First-principles data

We ran GGA-PBEsol on Rb2NaFeBr6 in Immm (spins parallel) and found that its volume per atom is 30.8 Å³/atom.
We ran PET-OMat-S (machine-learned potential) on TaW2Mo3Co7 in R3m, no. 160 and found that its volume per atom is 12.9 Å³/atom.